First-principles data

Crystal & Symmetry & Case & experimental value & Method & Remark & Result \\
\hline
potassium tetrabromoaluminate & I4$_1$/a & - & - & r²SCAN+rVV10 & without LO-TO splitting & highest-frequency Γ mode without LO–TO splitting 398 1/cm \\
AcNaO$_2$ & R$\bar{3}$m & - & - & r²SCAN, of the electrons alone, at long wavelengths & - & real part of the refractive index 1.872; Δn 0.201 \\
GeO$_3$Ti & R$\bar{3}$ & - & - & rev-vdW-DF2 & - & V/N 14.2 Å^3/atom \\
BaO$_6$TiW & P312 & - & - & HSE06 & - & net magnetization 0.00 μB per atom \\
hexagonal bismuth orthophosphate & P3$_1$21 & - & - & G0W0 from r²SCAN (with r²SCAN's spin-orbit coupling added) & - & theoretical smallest direct gap from G0W0 with spin-orbit coupling 6.05 eV; lowest direct bandgap relative to the fundamental bandgap (one-shot GW with spin-orbit interaction) 0.11 eV \\
dititanium trioxide & Cmcm & - & Ti2O3 (β, R-3c): formation enthalpy = -1520.9 kJ/mol, or -3.1526 eV/atom (298 K) & r²SCAN+rVV10 & - & formation energy per atom -3.15 eV per atom \\
SrHCl & P4/nmm & - & density = 3.52 g/cm³ (PbFCl type) & HSE06 & - & theoretical smallest direct gap 5.11 eV; calculated density 3.49 g/cm3; energy above the convex hull of competing phases -37 meV per atom \\
HgS$_4$SnTl$_2$ & I$\bar{4}$2m & - & - & r²SCAN, of the electrons alone, at long wavelengths & - & real part of the refractive index 2.706; Δn 0.242 \\
Au2Sb4Te3 & P-3m1 & wavelength: 633, thickness: 10 & - & PBEsol & - & lowest plasma energy E$_p$ over electric-field directions 5.93 eV; intermediate principal plasma energy normalized to the largest 0.87; reflectance (633 nm) 88 %; LSPR quality factor −ε′/ε″ (λ = 633 nm) 2.31; CIELAB lightness 95; color coordinate a* 0.00 \\
Cr$_2$S$_2$Se & C2/m & - & - & r²SCAN+rVV10 & - & V/N 18.3 Å^3/atom \\
RbAlMo2O8 & P-3m1 & - & - & HSE06 & - & theoretical band gap E$_g$ 5.42 eV \\
AlB2-type BaGa$_2$ & P6/mmm & - & - & r²SCAN+rVV10 & - & width of the transparency window above the lowest plasmon 0.00 eV; hyperbolic bandwidth 0.00 eV; C* value in CIELAB colour space 20; CIELAB lightness 61; color coordinate a* 7; CIELAB b* -18 \\